According to TASK, a regular As-As bond with added 2 F near the interface of Al2O3 on As-terminated In0.5Ga0.5As(001) (1.2 Å into the In0.5Ga0.5As from interface 2, the lower As-terminated (001) face of In0.5Ga0.5As against Al2O3) (remark: one site in one model; shallow levels aren't counted; the passivant doesn't stay bonded at the defect; includes a wider rearrangement of the stack) has a stable charge with the Fermi level at the VBM of In0.5Ga0.5As of -1 e and a stable charge with the Fermi level at the CBM of In0.5Ga0.5As of -2 e.